First-principles data

[Boltzmann equation in r2SCAN, with O's mass set to 32] TmHO (space group F-43m), temperature: 300, mass of: O, mass: 32.0: share of κ_lat due to interband phonon tunnelling at 300 K (r2SCAN, Boltzmann equation, mass substitution on one element) = 0.32 %, four-phonon contribution to the total scattering rate of heat-carrying phonons at 300 K with one element's mass modified (BTE, r2SCAN) = 4.7 %, phonon MFP at 50% κL accumulation at 300 K from the r2SCAN BTE with the atomic mass of one element modified = 162.6 nm, BTE-calculated LTC along the a axis at 300 K using r2SCAN with one element assigned a different mass = 25.31 W/m-K, phonon thermal conductivity along the b axis at T = 300 K from r²SCAN Boltzmann transport calculations with the mass of one atomic species modified = 25.31 W/m-K, c-axis lattice thermal conductivity at 300 K from the Boltzmann transport equation in r2SCAN with the atomic mass of one element altered = 25.31 W/m-K